PBE run on B1 InN finished: longitudinal wave speed cL in a polycrystal = 5.899 km s⁻¹, transverse acoustic velocity vT in polycrystalline form = 3.410 km s⁻¹, θD from elastic constants = 476.5 K; vs measured: InN (P63mc): Debye temperature = 660 K (298 K)
GFN1-xTB (tight binding) run on wurtzite SiGe (P63mc, #186) finished: longitudinal wave speed cL in a polycrystal = 5.916 km s⁻¹, transverse acoustic velocity vT in polycrystalline form = 3.246 km s⁻¹, θD from elastic constants = 377.9 K
PET-OMat-S (machine-learned potential) run on normal spinel Mg2TiO4 finished: longitudinal wave speed cL in a polycrystal = 8.340 km s⁻¹, transverse acoustic velocity vT in polycrystalline form = 4.521 km s⁻¹, θD from elastic constants = 678.5 K; vs measured: longitudinal speed of sound = 8.48 km/s (spinel, polycrystal), transverse speed of sound = 4.67 km/s (spinel, polycrystal)
PET-OMAD-S (machine-learned potential) run on B1 AlN finished: longitudinal wave speed cL in a polycrystal = 11.55 km s⁻¹, transverse acoustic velocity vT in polycrystalline form = 7.354 km s⁻¹, θD from elastic constants = 1190 K; vs measured: AlN (P63mc): longitudinal speed of sound = 10.4 km/s, transverse speed of sound = 6.27 km/s (typical polycrystalline ceramic, density 3.23 g/cm3), Debye temperature = 1150 K (298 K)
PET-OMat-S (machine-learned potential) run on Ir3Pd (Pm-3m, #221), on the lattice of Ni3Pd finished: longitudinal wave speed cL in a polycrystal = 6.973 km s⁻¹, transverse acoustic velocity vT in polycrystalline form = 3.487 km s⁻¹, θD from elastic constants = 508.7 K
SevenNet-0 (machine-learned potential) run on CoNiAl (F-43m) finished: longitudinal wave speed cL in a polycrystal = 5.692 km s⁻¹, transverse acoustic velocity vT in polycrystalline form = 2.402 km s⁻¹, θD from elastic constants = 338.0 K
PET-OMat-S (machine-learned potential) run on MoSTe (F-43m) finished: longitudinal wave speed cL in a polycrystal = 3.791 km s⁻¹, transverse acoustic velocity vT in polycrystalline form = 1.766 km s⁻¹, θD from elastic constants = 209.2 K
PET-OMAD-S (machine-learned potential) run on rock-salt ScP (Fm-3m) finished: longitudinal wave speed cL in a polycrystal = 7.162 km s⁻¹, transverse acoustic velocity vT in polycrystalline form = 4.150 km s⁻¹, θD from elastic constants = 522.7 K
rigid-ion Morse (force field) run on BaSrZrGeO6 (F-43m, #216) finished: longitudinal wave speed cL in a polycrystal = 7.104 km s⁻¹, transverse acoustic velocity vT in polycrystalline form = 3.915 km s⁻¹, θD from elastic constants = 553.2 K